With r²SCAN, we obtain for an O atom (bonded to 1 In and 2 Ga at 1.88 to 2.14 Å) in amorphous InGaZnO4 quenched at 3 K/ps (no defects, quench #5) (remark: such values missed their lab check; a learned potential made the glass) a ¹⁷O QCC (C_Q) of 3.42 MHz and an asymmetry parameter of the nuclear quadrupole interaction of 0.52.